Calculated properties

formula; space group; functional; remark; electron effective mass m* [m₀]
Cs2CaO2; P-3m1; r2SCAN meta-GGA; -; 0.54
Zn2Ge2P3As; C2; DFT-LDA; -; 0.21
LiScSe2; R3m; LDA+SOC; -; 0.85
ordered Mg0.75Cd0.25O; Cmmm; DFT (PBEsol); -; 0.27
CdCsNaTe2; I-4m2; DFT (PBEsol); -; 0.15
In2S2Te; I41md; optPBE-vdW; -; 0.22
Cl2HgSb2Se2; C2/m; PBEsol+D3; -; 0.19
Cl6Cu2InTl; R-3; vdW-DF-cx; -; 0.47
ordered Cd0.25Hg0.25Zn0.5Se; P-42m; GLLB-SC; -; 0.07
CaLi2OS; P4/mmm; LDA (VWN); -; 0.44
Al2AsSb; Pmm2; r2SCAN meta-GGA; -; 0.27
Al2As4BGa; R3m; PBEsol+D3(BJ); doubtful: the gap is so narrow that the bands may be inverted; 0.09
InPbI2Br; Cm; r2SCAN meta-GGA; -; 0.47
FLi3O4Se; P-43m; WC; -; 0.71
CO6Sr2W; P-1; r2SCAN meta-GGA; doubtful; 0.38
CsGeH3; R3m; vdW-DF-cx; -; 0.88
Hf2S2Se4Zr; P3m1; HSE06+D3(BJ); -; 0.54
Br4FrK3; Cmmm; r²SCAN+D3(BJ)+SOC; -; 0.38
NaBi2TaO6; R3; r2SCAN meta-GGA; -; 0.99
Cl6Rb3Y; R-3; HSE06 hybrid DFT; -; 0.48
ordered BaCaSi0.5Ge0.5Se4; Pm; GAM; doubtful; 0.86
Sn2PbGeSe2Te2; Pm; rVV10; -; 0.31
CaGeSr; F-43m; HSE06 hybrid DFT; -; 0.46
Ac4N2OSe2; Cm; HSE06 hybrid DFT; doubtful; 0.88